- Tl2PtCl5Br in I4mm, neutral vacant Br site, 36-atom cell: r2SCAN total magnetization of the cell 1 μB, highest spin moment of any atom 0.476 μB
- Ta4AlC3 MAX phase, substitutional F impurity at the C site (site 2 of 2), 16.7% F: r2SCAN electronic DOS in a window of about ±0.4 eV centered on the Fermi energy 0.406 states/eV per atom
- MgCu2SiS4 in I-42m: PET-OMAD-S (machine-learned potential) GH 29.07 GPa, isotropic Young's modulus in the Voigt–Reuss–Hill (VRH) scheme 77.87 GPa, elastic modulus C11 108.4 GPa, elastic modulus C12 71.70 GPa, elastic modulus C13 68.62 GPa, elastic modulus C33 95.34 GPa
- triclinic IrTe2 in P-1, substitutional Sb impurity at the Te site (site 3 of 5), 1 in 30: PBEsol electronic DOS in a window of about ±0.4 eV centered on the Fermi energy 0.427 states/eV per atom